Simulation summary

r2SCAN+rVV10 predicts that NiSi(010) (Pnma, b < a and b < c) with 10.6 F atoms per nm² adsorbed on the clean surface (in-plane supercell area: 1.13 nm2) (remark: a rebuilt layer, which a real surface needn't reach; from a provisional projection; the starting surface has a lower form) has a mean ICOHP before surface modification of the Si–Ni and Si–Si backbonds that stay unbroken (surface Si that binds 1 of the added F atoms) of -2.10 eV and an average ICOHP of intact back bonds to Ni and Si after modification, for surface Si bonded to 1 added F of -2.44 eV.